{"formula": "Sn(NH2OH)(H2O)4²⁺ (aq)", "case": "roughly square pyramidal, singlet, ligand bound by 1 O on N, protonated at amine N; ligand, in any protonation state: hydroxylamine", "xc": "B3LYP-D4/C-PCM with no outer waters", "bond length from Sn to the ligand's O on N [Å]": 2.171, "shortest Sn–O_w bond distance [angstrom]": 2.426, "Sn–H2O bond length (max) [angstrom]": 2.728}